DFT results

monoclinic ZrO2 in P21/c, Au on Zr's site, net spin 1 μB at charge 0 and 0 μB at charge -1 | HISS (remark: one charge is never the lowest (negative U)) | ΔQ in the one-dimensional configuration coordinate diagram (0/-1): 2.83 amu^½ Å | largest atomic displacement between the 0 and -1 charge states: 0.18 Å
magnesium monoxide (MgO) in Fm-3m, lead dopant on a magnesium site, μ_tot(q = +1) = 1 μB, μ_tot(q = 0) = 0 μB | r2SCAN | ΔQ in the one-dimensional configuration coordinate diagram (+1/0): 1.00 amu^½ Å | largest atomic displacement between the +1 and 0 charge states: 0.09 Å
alpha-quartz SiO2 in P3221, Ga on Si's site next to Zr on Si's site, net spin 2 μB at charge +1 and 1 μB at charge 0, in a metastable form at charge +1 | HSE06 (remark: the same atoms are lower as another defect) | ΔQ in the one-dimensional configuration coordinate diagram (+1/0): 2.62 amu^½ Å | largest atomic displacement between the +1 and 0 charge states: 0.22 Å
zinc-blende aluminium arsenide in F-43m, titanium dopant on an aluminum site, μ_tot(q = +1) = 0 μB, μ_tot(q = 0) = 1 μB | DD-r2SCAN | ΔQ in the one-dimensional configuration coordinate diagram (+1/0): 1.36 amu^½ Å | largest atomic displacement between the +1 and 0 charge states: 0.06 Å
O vacancy near the SiO2 interface on the polar faces of 4H-SiC (model 3), depth 3.8 Å in a-SiO2 from interface 1, on Si-face 4H-SiC (0001), site with 2 Si bonds | HSE06 (remark: one site in one model; includes a wider rearrangement of the stack; its rebonding leaves an atom further out short of a bond; not converged with the cell's size; this method missed its lab check; includes rebonding) | ΔQ = (Σ mi ΔR_i²)^½ between charge states +2 and 0: 19.5 amu^½ Å
4H-SiC in P63mc, Al on Si's site next to Si on C's site, on the quasi-cubic site of C and the quasi-cubic site of Si, net spin 1 μB at charge 0 and 0 μB at charge -1 | DD-r2SCAN (remark: the pair isn't bound at some charges) | ΔQ in the one-dimensional configuration coordinate diagram (0/-1): 1.05 amu^½ Å | largest atomic displacement between the 0 and -1 charge states: 0.15 Å
bixbyite In2O3 in Ia-3, As on O's site, net spin 1 μB at charge +2 and 0 μB at charge +1 | HSE06 (remark: it has rearranged away from the named sites; one charge is never the lowest (negative U)) | ΔQ in the one-dimensional configuration coordinate diagram (+2/+1): 2.63 amu^½ Å | largest atomic displacement between the +2 and +1 charge states: 0.12 Å
tetragonal strontium titanium trioxide, ruthenium dopant on a titanium site, μ_tot(q = 0) = 2 μB, μ_tot(q = -1) = 1 μB | r2SCAN (remark: depends on the cell's size; may include a distortion of the host itself) | ΔQ in the one-dimensional configuration coordinate diagram (0/-1): 1.59 amu^½ Å | largest atomic displacement between the 0 and -1 charge states: 0.08 Å
beta-Ga2O3 in C2/m, Mg on Ga's site next to a vacancy of Ga, on the Ga site with 4 O neighbours at a mean 1.84 Å and the Ga site with 4 O neighbours at a mean 1.84 Å, net spin 2 μB at charge +2 and 1 μB at charge +1 | DD-r2SCAN (remark: the same atoms are lower as another defect) | ΔQ in the one-dimensional configuration coordinate diagram (+2/+1): 2.64 amu^½ Å | largest atomic displacement between the +2 and +1 charge states: 0.14 Å
zinc-blende ZnS, titanium dopant on a zinc site, μ_tot(q = +2) = 0 μB, μ_tot(q = +1) = 1 μB | HSE06 | ΔQ in the one-dimensional configuration coordinate diagram (+2/+1): 1.95 amu^½ Å | largest atomic displacement between the +2 and +1 charge states: 0.09 Å
hexagonal La2O3 in P-3m1, Fe on La's site, net spin 7 μB at charge +2 and 6 μB at charge +1 | DD-r2SCAN | ΔQ in the one-dimensional configuration coordinate diagram (+2/+1): 5.62 amu^½ Å | largest atomic displacement between the +2 and +1 charge states: 0.68 Å
monoclinic hafnium(IV) oxide in P21/c, vacancy-silicon pair (V_O–Si_Hf), 3-fold Hf-coordinated O site, mean distance 2.08 Å, total magnetic moment 0 μB for q = 0 and 1 μB for q = -1 | HISS | ΔQ in the one-dimensional configuration coordinate diagram (0/-1): 5.55 amu^½ Å | largest atomic displacement between the 0 and -1 charge states: 0.65 Å
ceria (CeO2) in Fm-3m, vacancy of O, net spin 0 μB at charge +2 and 1 μB at charge +1 | DD-r2SCAN | ΔQ in the one-dimensional configuration coordinate diagram (+2/+1): 1.14 amu^½ Å | largest atomic displacement between the +2 and +1 charge states: 0.10 Å
ordered Hf0.5Zr0.5O2 in Pc, hydrogen-aluminum pair (H_i–Al_Zr), total spin moment of 1 μB in the -1 charge state and 0 μB in the -2 charge state, with a metastable structure in the -1 charge state | r2SCAN (remark: one charge is never the lowest (negative U)) | ΔQ in the one-dimensional configuration coordinate diagram (-1/-2): 4.99 amu^½ Å | largest atomic displacement between the -1 and -2 charge states: 0.54 Å
near-interface W_Ga in an a-HfO2/a-InGa3Zn2O8 stack, at a depth of 0.9 Å in amorphous InGa3Zn2O8 from interface 2, 4-fold coordinated by O | HSE06 (remark: one site in one model; one charge is only metastable; the glass itself may hold the carrier; includes a wider rearrangement of the stack; includes rebonding) | ΔQ = (Σ mi ΔR_i²)^½ between charge states +2 and 0: 18.4 amu^½ Å
O vacancy near the a-SiO2/monolayer-MoS2 interface, at a depth of 5.1 Å in amorphous SiO2 from interface 1, 2-fold coordinated by Si | HSE06+D3(BJ) (remark: one site in one model; a metastable level; not converged with the cell's size; this method missed its lab check; includes rebonding) | ΔQ = (Σ mi ΔR_i²)^½ between charge states +2 and +1: 12.4 amu^½ Å